| compound | symmetry | functional | result | experiment |
|---|---|---|---|---|
| Sr2MnHfSe5 | Cmc21 | r2SCAN+rVV10 shifted to the HSE06 gap | index of refraction along a at a wavelength of 589 nm 2.97; b-axis refractive index at 589 nm 2.98; real part of the refractive index for E ∥ c at 589 nm 2.80 | - |
| SmMoO4F | P21/c | r2SCAN shifted to the HSE06 gap | index of refraction at 589 nm for light polarized 31° from the c-axis 1.94; RI at 589 nm (vibration direction 54° from a) 1.99; b-axis refractive index at 589 nm 2.00 | - |
| FrAuBr3 | I4/mmm | r2SCAN+rVV10 shifted to the HSE06 gap | ordinary refractive index at 589 nm 1.30; real part of the refractive index for E ∥ c at 589 nm 2.29 | - |
| CuMn2InSe4 | I-42m | r2SCAN+rVV10 shifted to the HSE06 gap | ordinary refractive index at 589 nm 3.09; real part of the refractive index for E ∥ c at 589 nm 3.05 | - |
| MnAlF5 | Cmcm | r2SCAN+U shifted to the HSE06 gap | index of refraction along a at a wavelength of 589 nm 1.43; b-axis refractive index at 589 nm 1.42; real part of the refractive index for E ∥ c at 589 nm 1.42 | - |
| Sc6NpO12 | R-3 | r2SCAN shifted to the HSE06 gap | ordinary refractive index at 589 nm 2.13; real part of the refractive index for E ∥ c at 589 nm 2.07 | - |
| C12H11ClN4O | P-1 | r2SCAN+rVV10 shifted to the HSE06 gap | refractive index at 589 nm for light polarized at 18° to b 1.65; index of refraction at 589 nm for light polarized 19° from the c-axis 1.84; RI at 589 nm (vibration direction 28° from a) 2.13 | - |
| TlNpVBr6 | P-31c | r2SCAN+U+rVV10 shifted to the HSE06 gap | ordinary refractive index at 589 nm 1.92; real part of the refractive index for E ∥ c at 589 nm 1.89 | - |
| ZrVI6 | P-31m | r2SCAN+U+rVV10 shifted to the HSE06 gap | ordinary refractive index at 589 nm 2.50; real part of the refractive index for E ∥ c at 589 nm 3.46 | - |
| Sr(N3)Br | P21/m | r2SCAN shifted to the HSE06 gap | b-axis refractive index at 589 nm 1.71; n(589 nm) nearly ⊥ ab 1.74; RI at 589 nm (vibration direction 6° from a) 2.32 | - |
| KMnSe2 | P-1 | r2SCAN+rVV10 shifted to the HSE06 gap | refractive index at 589 nm for light polarized at 39° to b 2.00; index of refraction at 589 nm for light polarized 50° from the c-axis 2.73; RI at 589 nm (vibration direction 17° from a) 2.90 | - |
| Mg2GeO4 (magnesium orthogermanate) | Fddd | r2SCAN shifted to the HSE06 gap | index of refraction along a at a wavelength of 589 nm 1.75; b-axis refractive index at 589 nm 1.79; real part of the refractive index for E ∥ c at 589 nm 1.71 | Mg2GeO4 (spinel, Fd-3m): refractive index 1.768 (at 589 nm) |